Simulation summary

ScInTeO6 (space group P-31c) / r2SCAN / Sc 3d orbital occupancy per atom 1.1 / barycentre of the filled part of the Sc 3d band referenced to the valence band edge Ev -2.54 eV / In 5s orbital occupancy per atom 0.5 / barycentre of the filled part of the In 5s band referenced to the valence band edge Ev -5.06 eV / In 5p orbital occupancy per atom 0.7 / barycentre of the filled part of the In 5p band referenced to the valence band edge Ev -3.53 eV
NiV2(PO4)3 (space group P-1) / r2SCAN+U shifted to the HSE06 gap / static refractive index n(0) 2.06 / high-frequency dielectric constant 4.22 / refractive index at a wavelength of 589 nm 1.36 / birefringence Δn at long wavelengths 0.255 / optical anisotropy Δn (589 nm) 0.857 / direct optical absorption onset E_onset at 1 μm⁻¹ 1.41 eV
BaYAuSi3 (space group Fmmm) / r2SCAN / electronic density of states N(EF) with SO coupling 0.49 per eV per atom
ErMn4Al8 (space group I4/mmm) / r2SCAN / shortest Mn–Mn distance 2.54 angstrom / distance between the nearest manganese and aluminum atoms 2.57 angstrom / distance between the nearest erbium and aluminum atoms 3.03 angstrom
BiNb3Te3 (space group P63/m) / r2SCAN+rVV10 / Bi 6s orbital occupancy per atom 1.6 / band center ε_6s − EF of occupied Bi states -11.40 eV / Bi 6p orbital occupancy per atom 3.4 / band center ε_6p − EF of occupied Bi states -3.17 eV / Nb 4d orbital occupancy per atom 4.4 / band center ε_4d − EF of occupied Nb states -2.19 eV
MgIn4Sn3 (space group Immm) / r2SCAN / resistivity–mean free path product along the worst axis 16.0 ×10⁻¹⁶ Ω m²
BaLaZnRuO6 (space group P1) / r2SCAN / mean Bader charge on barium atoms 1.58 e / mean Bader charge on lanthanum atoms 2.17 e / mean Bader charge on zinc atoms 1.40 e / mean Bader charge on ruthenium atoms 2.06 e / mean Bader charge on oxygen atoms -1.20 e
LaAuZn4 (space group Cmcm) / r2SCAN / Drude plasma energy ħΩ_p 4.15 eV / Fermi-surface rms average of vF 4.79 ×10⁵ m/s / bulk resistivity × electron mean free path 15.1 ×10⁻¹⁶ Ω m² / lowest plasma frequency ωp 3.71 eV / maximum Drude plasma frequency 4.79 eV / ρλ product along the best axis 11.8 ×10⁻¹⁶ Ω m²
Ba2Ag2Ga (space group C2/m) / r2SCAN / Ga 4p orbital occupancy per atom 2.9 / band center ε_4p − EF of occupied Ga states -1.49 eV
La2WO6 (space group P2/c) / r2SCAN / distance between the nearest tungsten and oxygen atoms 1.84 angstrom / distance between the nearest lanthanum and oxygen atoms 2.36 angstrom
Sr5Bi2O2 (space group P4/mmm) / r2SCAN+rVV10 / compression modulus 48 GPa
SrCu2(SeO3)2Cl2 (space group P21) / r2SCAN / C46 -0.9 GPa
PrB2O4Cl (space group P-1) / r2SCAN shifted to the HSE06 gap (remark: 4f levels left out) / direct optical absorption onset E_onset at 1 μm⁻¹ 6.85 eV / theoretical blueshift of the absorption onset from the bandgap 0.25 eV / direct optical absorption onset E_onset at 10 μm⁻¹ 7.33 eV / α_dir(589 nm) 0.00 per μm / photovoltaic efficiency limit of a 0.5 μm film from direct optical transitions 0.0 %
Hf2GaN (space group P63/mmc) / r2SCAN / spectral reflectance R(λ) at 450 nm 56 % / spectral reflectance R(λ) at 550 nm 52 % / spectral reflectance R(λ) at 633 nm 50 % / spectral reflectance R(λ) at 650 nm 51 %
La4C2Br5 (space group Immm) / r2SCAN+rVV10 / Drude plasma energy ħΩ_p 1.76 eV / Fermi-surface rms average of vF 4.13 ×10⁵ m/s / bulk resistivity × electron mean free path 70.7 ×10⁻¹⁶ Ω m² / lowest plasma frequency ωp 0.26 eV / maximum Drude plasma frequency 2.91 eV / ρλ product along the best axis 26.4 ×10⁻¹⁶ Ω m²
BaCuF5 (space group Imma) / r2SCAN / valence-band separation Ev1 − Ev2 within the VBM spin channel 0.13 eV